DFT results

A (110) slab of Ti4WCo3 intermetallic (P4/mmm) (10.7 Å film) was studied in r2SCAN, where its mean distance to the closest neighbouring atom equals 2.501 angstrom, its slab thickness d between the centres of the outermost atoms equals 8.769 angstrom and its shortest interatomic distance equals 2.346 angstrom.

Within r2SCAN, a neutral Va_In center (site 1 of 4) in In7As2Sb5 (C2/m) (42-atom cell) is found to have a mean outward relaxation of the nearest neighbours around the defect of -0.468 angstrom and a maximum atomic displacement in the host lattice of 0.938 angstrom.

A Sn_Sb center in Au2Sb (gold antimonide) (P6_3/mmc) (1 in 8) was studied in PBEsol+D3(BJ), where its mean density of states in a window of roughly ±0.4 eV centred on E_F equals 0.380 states/eV per atom.

Within DD-RSH-CAM, Se substituting for S (site 3 of 6) in Bi3InS6 (Cm) (1 in 18) is found to have a calculated maximum gap around the Fermi energy of 1.480 eV and a calculated electronic gap between occupied and empty levels of 1.480 eV.

A (100) slab of CaPt2AlSi (calcium platinum aluminum silicide) (P4/nmm) (8.3 Å film) was studied in HSE12 (remark: doubtful: it includes the strain energy of another functional's geometry), where its specific surface energy equals 1.13 J/m2.

A (11-20) slab of RuPt intermetallic (P-6m2) (4.1 Å film) was studied in PBEsol, where its mean density of states in a window of roughly ±0.2 eV centred on E_F equals 1.796 states/eV per atom.

Within rev-vdW-DF2, a neutral Va_Nb center (next to 4 Nb and 4 Ti) in TiNb3 intermetallic (Fm-3m) (32-atom cell) is found to have a mean density of states in a window of roughly ±0.4 eV centred on E_F of 1.531 states/eV per atom.

P substituting for Se (site 1 of 3) in ZrSn4S7Se3 (P3m1) (1 in 9) was studied in DD-r2SCANH (remark: doubtful: a missing or small moment may come from starting with too little spin, or none), where its calculated maximum gap around the Fermi energy equals 0.773 eV, its cell spin magnetic moment equals 0.000 μ_B and its highest spin magnetic moment among all atomic sites equals 0.000 μ_B.

Within PBEsol, TaCuGe (Pnma) is found to have a ΔH_f of -0.24 eV atom⁻¹.

A (100) slab of Sc3Se (scandium selenide) (I-4) (11.0 Å film) was studied in PBEsol, where its work function equals 3.00 eV.

An Au_Hf center (13-fold site) in Hf3Te2 (hafnium telluride) (I4/mmm) (1 in 15) was studied in rVV10, where its mean density of states in a window of roughly ±0.4 eV centred on E_F equals 0.571 states/eV per atom.

Within r2SCAN+SOC, Ca4Ag16BiSb3 (P-43m) (remark: doubtful: it includes the strain energy of another functional's geometry) is found to have a ΔH_f of -0.23 eV atom⁻¹.

Within HSE06, Cd2Pb4Se5Te (P-3m1) is found to have an atomic volume of 28.0 Å³ per atom.

Within HISS, the GaIn4P4As (010) surface (Imm2) (6.2 Å film) is found to have a calculated minimum direct band gap of 1.552 eV.

Within SG4, a (110) slab of Ni4ZnAl3 intermetallic (P4/mmm) (10.1 Å film) is found to have a mean density of states in a window of roughly ±0.2 eV centred on E_F of 0.568 states/eV per atom.

A (010) slab of W2Ga2Al7 intermetallic (C2/m) (4.1 Å film) was studied in PBEsol, where its mean density of states in a window of roughly ±0.2 eV centred on E_F equals 0.834 states/eV per atom.

A sheet of Pd3NiSe8 (palladium nickel selenide) (C2/m) (2 layers) was studied in HSE06+D3(BJ), where its calculated energy band gap equals 0.00 eV.

Within BLYP, MgYAgCu intermetallic (F-43m) is found to have a mean density of states in a window of roughly ±0.4 eV centred on E_F of 0.666 states/eV per atom.

PdHgRh2O6 (palladium mercury rhodium oxide) (Cmmm) was studied in LDA, where its mean density of states in a window of roughly ±0.4 eV centred on E_F equals 0.652 states/eV per atom.

A (100) slab of CdSn4Te5 (cadmium tin telluride) (I4/m) (14.8 Å film) was studied in HSE06 (remark: doubtful: it includes the strain energy of another functional's geometry), where its specific surface energy equals 0.21 J/m2.

Within r2SCAN, the (11-20) surface of Y2AuCuSi2 (P-6m2) (8.3 Å film) (remark: doubtful) is found to have a mean density of states in a window of roughly ±0.2 eV centred on E_F of 0.245 states/eV per atom.

The (010) surface of Fr4RbBr5 (Immm) (7.3 Å film) was studied in r2SCAN+SOC (remark: doubtful: it includes the strain energy of another functional's geometry), where its specific surface energy equals 0.09 J/m2.

Within r2SCAN, a (010) slab of Ti3Ru intermetallic (Cmcm) (8.8 Å film) is found to have a specific surface energy of 2.05 J/m2.

Within r2SCAN, the (110) surface of Hg2SeTe (Pmn21) (12.0 Å film) is found to have a mean distance to the closest neighbouring atom of 2.595 angstrom, a slab thickness d between the centres of the outermost atoms of 11.95 angstrom and a shortest interatomic distance of 2.467 angstrom.